DFT results

We ran hybrid DFT (HSE06) on In substituting for Sc in BaSc2S3 (space group P-3m1) (1 in 8) and found that its substitution energy is 3.58 eV.

We ran rev-vdW-DF2 on Bi substituting for Al in A15 Mo3Al (space group Pm-3n) (1 in 8) (remark: doubtful: it includes the strain energy of another functional's geometry) and found that its substitution energy is 2.78 eV.

When a cadmium substitutional on zinc (site 3 of 3) in Ca₂Zn₄AlGe₃ (space group P-4m2) (sublattice concentration 1/16) is calculated with DFT (LDA) (remark: doubtful: it includes the strain energy of another functional's geometry), the substitution energy is 0.53 eV.

We ran hybrid DFT (HSE06) on a zinc substitutional on mercury in Cd₃HgS₄ (space group P-43m) (sublattice concentration 1/4) (remark: doubtful: it includes the strain energy of another functional's geometry) and found that its substitution energy is -1.36 eV.

When a lanthanum substitutional on yttrium in YPtSn (space group P31m) (sublattice concentration 1/9) is calculated with DFT-PBEsol, the substitution energy is 0.23 eV.

When a platinum substitutional on iridium (6-fold site) in La₃Ir₇Pd₂ (space group C2/m) (sublattice concentration 1/21) is calculated with optB88-vdW (remark: doubtful: it includes the strain energy of another functional's geometry), the substitution energy is -0.64 eV.

When a palladium substitutional on copper in TbCu₄In (space group F-43m) (sublattice concentration 1/16) is calculated with DFT (r2SCAN) (remark: doubtful: it includes the strain energy of another functional's geometry), the substitution energy is -0.68 eV.

We ran hybrid DFT (HSE06) on a cadmium substitutional on aluminum (7-fold site) in LaAl₃Ge₂ (space group P6₃/mmc) (sublattice concentration 1/18) and found that its substitution energy is 0.45 eV.

When a chromium substitutional on cobalt in Co₃Si (space group P6₃/mmc) (sublattice concentration 1/18) is calculated with PET-OMat-S (machine-learned potential), the substitution energy is 0.24 eV.

We ran DFT (r2SCAN) on a gallium substitutional on mercury in AgHg₂AlSe₄ (space group I-42m) (sublattice concentration 1/8) and found that its substitution energy is -0.19 eV.

When a germanium substitutional on aluminum (site 2 of 5) in In₃Al₅PAs₇ (space group Cm) (sublattice concentration 1/15) is calculated with DFT (LDA) (remark: doubtful: it includes the strain energy of another functional's geometry), the substitution energy is 1.54 eV.

When a tin substitutional on bismuth (site 1 of 2) in Sc₄AsSbBi₂ (space group P2/m) (sublattice concentration 1/8) is calculated with r2SCAN+D3(BJ)-ATM (remark: doubtful: it includes the strain energy of another functional's geometry), the substitution energy is 0.81 eV.

When Sb substituting for Mn (site 2 of 2) in MnBi2S4 (space group P-1) (1 in 4) is calculated with MS0 (remark: not the ground state; doubtful: it includes the strain energy of another functional's geometry), the substitution energy is 2.38 eV.

When a bismuth substitutional on selenium in BaAg₂SiSe₂Te₂ (space group C2) (sublattice concentration 1/8) is calculated with MACE-MPA-0+D3(BJ) (machine-learned potential), the substitution energy is 1.83 eV.

We ran PET-OMat-S (machine-learned potential) on a lead substitutional on manganese in L21 MnFe₂Si (sublattice concentration 1/8) and found that its substitution energy is 4.19 eV.

When an yttrium substitutional on strontium in SrAg₅ (space group F-43m) (sublattice concentration 1/4) is calculated with hybrid DFT (HSE06) (remark: doubtful: it includes the strain energy of another functional's geometry), the substitution energy is -0.05 eV.

When a scandium substitutional on hafnium in HfTiTe₄ (space group Imma) (sublattice concentration 1/4) is calculated with DFT (r2SCAN), the substitution energy is -0.62 eV.

We ran r2SCAN+SOC on a vanadium substitutional on iridium in Cu3Au-type TiIr₃ (sublattice concentration 1/24) (remark: doubtful: it includes the strain energy of another functional's geometry) and found that its substitution energy is 0.41 eV.

When a phosphorus substitutional on oxygen (site 7 of 7) in CsHS₂O₇ (space group P-1) (sublattice concentration 1/28) is calculated with hybrid DFT (HSE06), the substitution energy is 3.66 eV.

We ran r2SCAN+rVV10 on Cr substituting for Al in β1-Cu3Al (space group Fm-3m) (1 in 8) (remark: doubtful) and found that its substitution energy is 1.47 eV.

We ran r2SCAN+D3(BJ) on a germanium substitutional on aluminum in strontium thioaluminate (space group Cccm) (sublattice concentration 1/12) and found that its substitution energy is 3.43 eV.

We ran DFT-PBEsol on an aluminum substitutional on tin (site 2 of 2) in SnSi₂Ge₃ (space group Pmm2) (sublattice concentration 1/8) and found that its substitution energy is 0.04 eV.

When Sn substituting for Ga (site 2 of 2) in Ga3AlP2Sb2 (space group Cmm2) (1 in 12) is calculated with DFT-PBEsol, the substitution energy is 1.09 eV.

We ran r2SCAN+D3(BJ)-ATM on an iridium substitutional on germanium in chalcopyrite-type zinc germanium phosphide (sublattice concentration 1/8) (remark: doubtful) and found that its substitution energy is 0.80 eV.